First-principles data

Task: estimate the HSE06-D3(BJ)//r2SCAN+rVV10 result for the etch step (*Si)2(*SiH)GeH → the surface without it + GeH2(g) (GeH2 leaving, with its neighbour's H) on H-terminated Si0.5Ge0.5(100)-(2×1) with one H per dimer atom (at the Ge that starts bonded to H at 1.54, Si at 2.40, Si at 2.41 and Si at 2.44 Å, whose 2.41 Å bond breaks, whose 2.40 Å bond breaks, whose 2.44 Å bond breaks, 1.22 nm² cell) (remark: its k-points omit Γ, so the gap may be too wide; one random arrangement of the alloy; the saddle covers only part of the step).
Answer: calculated gap of the thin slab with its surface states (at the transition state) 2.05 eV

Task: estimate the HSE06-D3(BJ)//r2SCAN+rVV10 result for the reaction O-BCl2* + H2O → O-BCl(OH)* + HCl (co-reactant's ligand exchange; following O-H* + BCl3 → O-BCl2* + HCl; the grafted B is bonded to one O of the surface) on hydroxylated α-Al2O3(0001), with 15.3 bridging OH per nm² (1.37 nm² surface cell).
Answer: calculated gap of the thin slab with its surface states (before the step) 5.98 eV, highest occupied level of the slab (before the step, relative to vacuum) -6.97 eV, lowest unoccupied level of the slab (before the step, relative to vacuum) -0.99 eV, calculated gap of the thin slab with its surface states (after the step, with any gaseous product gone) 6.04 eV, highest occupied level of the slab (after the step, with any gaseous product gone, relative to vacuum) -7.12 eV and lowest unoccupied level of the slab (after the step, with any gaseous product gone, relative to vacuum) -1.08 eV

Q: What does r2SCAN+rVV10 give for the etch step (*Si)(*SiF)2SiF + Cl(g) → (*Si)(*SiF)SiClF + *SiF• (Cl• breaking the Si-Si chain bond) on F-covered Si(110) with one adatom bound to each topmost Si (1.25 nm² supercell) (remark: its k-points omit Γ, so the gap may be too wide; other bonds change too; the saddle covers only a later part of the step; the saddle may be that of another motion)?
A: The calculated gap of the thin slab with its surface states (at the transition state) is 0.38 eV.

Task: estimate the HSE06-D3(BJ)//r2SCAN+rVV10 result for the reaction In-O-H* + SiMe3(NMe2) → In-O-SiMe3* + HNMe2 (next cycle's ligand exchange; following O-H* + InMe3 → O-InMe2* + CH4 and then O-InMe2* + H2O → O-InMe(OH)* + CH4 and then O-InMe(OH)* + H2O → O-In(OH)2* + CH4; the grafted In is bonded to one O and one OH of the surface) on α-cristobalite SiO2(101) slab with 4.9 single Si–OH groups per square nanometer of surface (1.63 nm² surface cell) (remark: the saddle covers only a later part of the step; the starting surface has a lower form).
Answer: calculated gap of the thin slab with its surface states (at the transition state) 4.71 eV

Task: estimate the HSE06-D3(BJ)//r2SCAN+rVV10 result for the etch step (*N)2SiF2 + HF(g) + H2O(g) → (*N)SiF3 + *NH + H2O(g) (HF breaking the Si-N back bond, with H2O as the proton's relay; once the site has reacted with 1 HF; the site also has a dative bond to *NH2) on β-Si3N4(0001) with 6.0 F and 6.0 NH per nm² (1.50 nm² cell) (remark: one edge is a state of the slab's back; other bonds change too).
Answer: calculated gap of the thin slab with its surface states (after the step, with any gaseous product gone) 4.99 eV, highest occupied level of the slab (after the step, with any gaseous product gone, relative to vacuum) -7.04 eV and lowest unoccupied level of the slab (after the step, with any gaseous product gone, relative to vacuum) -2.05 eV